HSE06 with spin-orbit coupling where it matters, at 300 K predicts that dithallium tritelluride in No. 15 (carriers: holes) has a density-of-states mass of the holes in HSE06 of 0.80 mₑ.